Within harmonic transition-state theory on rev-vdW-DF2, H loss from SiH3Cl* to give SiH2Cl* and H* on the Si-terminated (112) facet of tetragonal-phase WSi2 already carrying 6.4 Br adatoms per nm² (surface cell area 1.24 nm²) (remark: this method missed its lab check on clean surfaces' barriers; the layer has a lower arrangement that the search missed; the surface itself rearranges; the layer rearranges into a higher form than its reference, and a lower one may exist) is found to have a common logarithm of the reaction probability per surface collision from the gas phase at 300 °C, layer blocking not included of -11.2.